Computed values

When CdInAlTe4 in I-4 is calculated with PBEsol, the hole effective mass (harmonic mean over directions) is 0.226 mₑ, the Hill shear modulus is 14.57 GPa, the E_VRH is 37.09 GPa, the elastic tensor component C11 is 39.96 GPa and the elastic tensor component C12 is 16.35 GPa. When half-Heusler VCoSn in F-43m is calculated with LDA (remark: doubtful), the hole effective mass (harmonic mean over directions) is 1.497 mₑ. When CaMgPd2O6 in Amm2 is calculated with PBEsol (remark: doubtful), the hole effective mass (harmonic mean over directions) is 2.321 mₑ. We ran HSE06 on BaPb2S3 in P-3m1 (remark: doubtful) and found that its hole effective mass (harmonic mean over directions) is 0.321 mₑ. We ran LAK on LiHfPtGa in F-43m and found that its hole effective mass (harmonic mean over directions) is 0.518 mₑ. When ZrSn2C3 in Imm2 is calculated with PBEsol, the hole effective mass (harmonic mean over directions) is 0.593 mₑ, the Hill shear modulus is 50.93 GPa, the E_VRH is 135.9 GPa, the Voigt-Reuss-Hill Poisson ratio ν_VRH is 0.334 and the isotropic aggregate VP is 5.713 km s⁻¹. We ran WC on Cs2Na3LiP2 in Pm and found that its hole effective mass (harmonic mean over directions) is 1.047 mₑ. When Sr2ZnO2ClBr in I4mm is calculated with MS1, the hole effective mass (harmonic mean over directions) is 0.718 mₑ. We ran optPBE-vdW on MgZn3STe3 in Amm2 and found that its hole effective mass (harmonic mean over directions) is 0.236 mₑ, its Hill shear modulus is 18.26 GPa, its E_VRH is 47.89 GPa, its Voigt-Reuss-Hill Poisson ratio ν_VRH is 0.311 and its isotropic aggregate VP is 3.799 km s⁻¹. When SnCd3Te4 in I-42m is calculated with r2SCAN, the hole effective mass (harmonic mean over directions) is 0.631 mₑ. We ran r2SCAN on In3Ga4P4As3 in R3m and found that its hole effective mass (harmonic mean over directions) is 0.174 mₑ. We ran SCAN+rVV10 on K2BeO2 in I4/mmm (remark: doubtful) and found that its hole effective mass (harmonic mean over directions) is 2.491 mₑ.